Calculated properties

| Compound | Symmetry | System | Theory | Power factor S²σ at optimal hole doping at 600 K for a relaxation time of 10 fs [μW/(cm K²)] | Maximum p-type power factor along the best axis at 600 K (τ = 10 fs) [μW/(cm K²)] | Ratio of the maximum p-type power factor along the best axis to the worst-axis power factor at the same carrier concentration and 600 K |
|---|---|---|---|---|---|---|
| CsCdIBr2 | P4/mmm, No. 123 | temperature: 600, bands: hse06, doping: 21 | Boltzmann transport at a constant relaxation time (r²SCAN's bands fitted to HSE06's, with spin-orbit coupling) | 31.1 | 59.8 | 3.5 |
| As2S3 | P63, No. 173 | temperature: 600, bands: hse06, doping: 21 | Boltzmann transport at a constant relaxation time (r²SCAN's bands fitted to HSE06's, with spin-orbit coupling) | 7.8 | 11.8 | 2.1 |
| LiZn2AlS4 | I-4 | temperature: 600, bands: hse06, doping: 21 | Boltzmann transport at a constant relaxation time (r²SCAN's bands fitted to HSE06's, with spin-orbit coupling) | 58.7 | 59.4 | 1.0 |
| Cu2ZnSnO4 | C2/m | temperature: 600, bands: hse06, doping: 21 | Boltzmann transport at a constant relaxation time (r²SCAN's bands fitted to HSE06's, with spin-orbit coupling) | 65.8 | 91.7 | 6.3 |
| Cs2MgHgBr6 | Fm-3m | temperature: 600, bands: hse06, doping: 21 | Boltzmann transport at a constant relaxation time (r²SCAN's bands fitted to HSE06's, with spin-orbit coupling) | 25.6 | 25.6 | 1.0 |
| RuPo2 | Pa-3, No. 205 | temperature: 600, bands: hse06, doping: 21 | Boltzmann transport at a constant relaxation time (r²SCAN's bands fitted to HSE06's, with spin-orbit coupling) | 51.8 | 51.8 | 1.0 |
| ordered ZnGe0.5Si0.5N2 | I-4, No. 82 | temperature: 600, bands: hse06, doping: 21 | Boltzmann transport at a constant relaxation time (r²SCAN's bands fitted to HSE06's, with spin-orbit coupling) | 80.1 | 83.5 | 1.1 |